Simulation summary

Task: estimate the r²SCAN+U+rVV10 result for Ni(OH)2 (P-3m1).
Answer: rigidity modulus 46 GPa and E-modulus 115 GPa

Q: What does AMSET, without screening, in r²SCAN with spin-orbit coupling give for copper gold tantalum telluride (CuAu₂TaTe₄) (P4̄2m, #111) (temperature: 600, carriers: electrons, doping: 19)?
A: The μ_e (AMSET, 600 K) is 18 cm²/(V s), the Seebeck coefficient calculated with AMSET at 600 K and an electron concentration of 10¹⁹ cm⁻³ is -501 μV K⁻¹ and the AMSET power factor at 600 K and optimal electron doping is 19.5 μW/(cm K²).

Task: estimate the HSE06 result for Al2TiO5 (Pnma).
Answer: calculated bandgap energy 4.8 eV

Q: What does r²SCAN+rVV10 give for the NbTeI₃ (011) surface (P2/c, #13)?
A: The surface energy per unit area is 0.2 J m-2.

Task: estimate the r²SCAN result for sodium calcium copper oxide (NaCaCu₂O₄) (I4/mmm, #139).
Answer: difference in reflectivity between polarization directions at a wavelength of 633 nm 24 points, mean imaginary relative permittivity ε″ due to interband transitions in the 800–2500 nm range 3.2, mean absorption cross section per unit volume of a small sphere in water at wavelengths from 700 to 1350 nm 14.3 μm² per μm³ and mean absorption cross section per unit volume of a small sphere in water at wavelengths from 400 to 700 nm 28.6 μm² per μm³

Q: What does Boltzmann equation in the hybrid HSE06, with Cm's mass set to 175 give for Cu3In2CmO6 (C2/m) (temperature: 300, grain: 50, mass of: Cm, mass: 175.0) (remark: without scattering by spins)?
A: The direction-averaged lattice thermal conductivity κ_lat at room temperature from the HSE06 phonon BTE with one element's atomic mass altered is 8.77 W/(m·K), the lattice thermal conductivity along the most conductive direction at room temperature from the Boltzmann transport equation (HSE06, atomic mass of one element changed) is 10.90 W/(m·K), the lattice thermal conductivity along the least conductive direction at room temperature (BTE, HSE06, atomic mass of one element changed) is 7.62 W/(m·K), the phonon thermal conductivity anisotropy (highest/lowest direction) at room temperature from the Boltzmann equation in HSE06, with mass substitution on one element is 1.43, the average κ_L without isotope scattering at room temperature (HSE06 BTE, one element's mass modified) is 8.84 W/(m·K) and the κ_L along a at room temperature (HSE06 BTE, one element's mass changed) is 7.83 W/(m·K).

Q: What does r²SCAN+D4 give for Zr2TeO6 (P21/c)?
A: The rigidity modulus is 51 GPa and the E-modulus is 131 GPa.

Q: What does r²SCAN+rVV10 give for the ordered CdSb₀.₅As₀.₅ (101) surface (P2₁/c, #14) (remark: perhaps lowered by a distortion)?
A: The surface energy per unit area is 0.6 J m-2.

Q: What does r²SCAN+rVV10 give for ordered Mg₀.₂₅Cd₀.₇₅Sb₂ (C222, #21) (temperature: 300)?
A: The c-axis κ_lat at room temperature from first-principles Boltzmann transport (r²SCAN) is 1.91 W/(m·K).

Q: What does r²SCAN+rVV10 give for the (11-1) surface of Mg2Cd2Te3Se (C2)?
A: The surface energy per unit area is 0.4 J m-2.

Task: estimate the r²SCAN result for nickel boride (Ni₄B₃) (Pnma, #62).
Answer: total magnetic moment per atom 0.0 Bohr magnetons per atom

Q: What does r²SCAN+rVV10 give for K₂NaAgAl₄S₈ (P1̄, #2)?
A: The crystallographic density D_x is 2.69 g/cm³, the signed distance to the hull of all other phases (positive above) is 38 meV atom⁻¹ and the cohesive energy is 4.17 eV/atom.

Task: estimate the PBEsol result for scandium telluride (ScTe₃) (Cmcm, #63).
Answer: bulk modulus B_0 41 GPa

Task: estimate the r²SCAN+rVV10 result for KCdWTe2Cl3 (R3).
Answer: volume per atom 27 Å³/atom

Q: What does r²SCAN give for NH₄MgF₃ (P4̄m2, #115)?
A: The energy separation from the first inflection point to the first maximum is 0.5 eV.

Q: What does r²SCAN give for a (0001)-oriented surface of lanthanum rhodium oxide (La₆RhO₁₂) (R3̄, #148)?
A: The valence band maximum below the vacuum level is 5.5 eV.